Computed values

amorphous oxide of In and Zn in the atomic ratio 1:5, H atom (neighbours Zn at 1.63 Å (which has 3 O), Zn at 1.78 Å (2 O); nearest O at 2.78 and 2.92 Å) at an O vacancy holding one H (charge -1; as H on metal; the missing O was bonded to 4 Zn; nearest metals Zn at 1.8 Å, Zn at 1.9 Å, Zn at 2.2 Å, Zn at 2.8 Å and Zn at 3.4 Å) by HSE06 on r2SCAN geometries (remark: such values missed their lab check, which had only other elements; a learned potential made the glass; it may ionize in a larger cell; metals trap two of the electrons, and in HSE06 such forms are almost never as stable as charge +1) => C_Q(²H) 0.069 MHz, EFG asymmetry parameter η 0.25
zirconium atom replacing nickel at the Σ3 [1-10](111) symmetric tilt grain boundary in NiAl of CsCl type, substituting for Ni 2.6 Å from the boundary plane, one solute atom per 0.57 nm² by r2SCAN meta-GGA (remark: not checked against measurements) => solute binding energy relative to a substitutional site in bulk NiAl, negative if bound -0.94 eV
4H-silicon carbide, carbon vacancies, 4H polytype, hexagonal (h) C site, charge +2, no free-carrier scattering, 1e20 defects/cm³, averaged over directions by PBEsol (partly with r2SCAN force constants) + T-matrix and Boltzmann transport (remark: the same calculation in r2SCAN missed its lab check on dopants that give free carriers; the defect's scattering is probably a little low; from a small supercell, whose images affect the defect strongly; a lower structure may have been missed; this charge state may not be the stable one) => lattice thermal conductivity κ_L at room temperature for a boundary mean free path of 20 nm 23.8 W/(m·K), lattice thermal conductivity κ_L at room temperature for a boundary mean free path of 100 nm 47.4 W/(m·K), lattice thermal conductivity κ_L at room temperature for a boundary mean free path of 1000 nm 81.1 W/(m·K)
α-quartz silica, (Al(Si)–Cu(i)) defect complex, charge +1, spin 1/2, about C1 symmetry, nucleus: Si with 4 O at 1.59 to 1.64 Å, 2.8 Å from the atom with the most spin by HSE06 hybrid DFT (remark: the isotropic part lacks core polarization) => ²⁹Si A-tensor principal component of least magnitude 1.81 MHz, median-magnitude eigenvalue of A(²⁹Si) 2.73 MHz, ²⁹Si HF tensor principal value A_ii (largest in magnitude) 3.90 MHz
monoclinic (P21/c) Hf0.5Zr0.5O2 with Ti on 6.25% of the cation sites, clamped to the polar phase's (001) plane at -1% biaxial strain, in its own lowest orientation, one quasi-random Hf15Zr15Ti2O64 cell by r2SCAN meta-GGA (remark: not checked against measurements) => smallest pseudocubic lattice constant 4.980 Å, intermediate edge length of the pseudocubic cell 5.212 Å, largest pseudocubic lattice parameter 5.312 Å
clean β-Ga2O3(010), ligand transfer O* + Hhfac → O-H* + hfac*, which hands hfac to a top Ga atom (originally bonded to 3 O), 1.37 nm² cell by ωB97M-V//r2SCAN+rVV10 (remark: not checked against measurements; the surface is metastable, as it has a lower form) => reaction energy ΔE_r from the isolated reactants to the product -3.08 eV, reaction energy (from the separated reactants to the product, in the surface's lowest form found) -3.26 eV
the 180° domain wall on (010) in polar orthorhombic (Pca21) Hf0.875Ce0.125O2, with the tetragonal pattern kept and the polar layers in register, one random arrangement of 216 sites by HSE06 on r2SCAN+rVV10 geometries (remark: not checked against measurements) => domain wall formation energy per unit area 265 mJ/m², mean barrier for the wall to move one step, held flat (with oxygen staying in its cation tetrahedron) 38 mJ/m²
α-AlF3(01-12) (CN = 5 site), reaction Al* + 3 F* + 2 Sn(acac)2(g) → Al vacancy + AlF(acac)2(g) + 2 SnF(acac)(g) at a top Al atom (originally bonded to 5 F), 1.92 nm² cell by ωB97M-V//r2SCAN+rVV10 (remark: r2SCAN+rVV10 missed its lab check on which materials etch) => overall reaction energy, normalized per atom removed 3.99 eV
gas-phase ion-pair dissociation e⁻ + HfCl3(OCH2CF3) → HfCl2(OCH2CF3)⁺ (rearranged) + Cl⁻ + e⁻ by r2SCAN-D4//ωB97X-D3(BJ) (remark: not checked against measurements) => thermochemical threshold at 0 K 8.33 eV
cherepanovite (rhodium monoarsenide), r2SCAN structure, axes b < a < c by r2SCAN + Boltzmann transport with a constant relaxation time (remark: this method missed its lab check on Hall coefficients for a constant mean free path; the mean Hall coefficient's sign depends on the scattering that is assumed) => ordinary R_H at 295 K (H ∥ a, low-field limit, negative if electron-like) 2.18 ×10⁻¹⁰ m³/C, 295 K ordinary Hall coeff. (low field, B along b, − for electrons, + for holes) -0.118 ×10⁻¹⁰ m³/C, low-field ordinary Hall coefficient R_H at 295 K for B ∥ c 7.21 ×10⁻¹⁰ m³/C, orientation-averaged normal Hall coefficient at 295 K (low field, negative for n-type conduction) 3.09 ×10⁻¹⁰ m³/C
interstitial H atom in the vicinity of the a-HfO2/a-SiO2 interface, 3.8 Å into the amorphous HfO2 from interface 1, bonded to 1 O at charge +1, bonded to 3 Hf at charge -1 by HSE06 hybrid DFT (remark: one site in one model; one charge is only metastable; this method missed its lab check; includes rebonding) => vertical charge transition level above the VBM of amorphous HfO2 (charge 0 → +1) -0.03 eV, lattice relaxation energy following the vertical 0 → +1 transition 6.07 eV, configuration coordinate displacement ΔQ for the +1/0 transition 4.7 amu^½ Å
amorphous InGaZnO4 with a low mass density of 4.75 g cm⁻³, In atom (bonded to 5 O; 3.66 Å from the defect) at interstitial H (charge +1; as a hydroxyl; nearest metals Ga at 2.6 Å, In at 2.8 Å, Ga at 2.9 Å, Zn at 3.0 Å and Zn at 3.4 Å) by LAK on r2SCAN geometries (remark: such values missed their lab check, which had only other elements; a learned potential made the glass) => ¹¹⁵In NMR quadrupolar coupling parameter C_Q 234 MHz